Simulation summary

Hg2SiSe2S2 [P1]; HSE06 (remark: doubtful: it includes the strain energy of another functional's geometry); ΔE_mix vs. I-4 Hg2SiS4 and I-4 Hg2SiSe4 1.161 meV per atom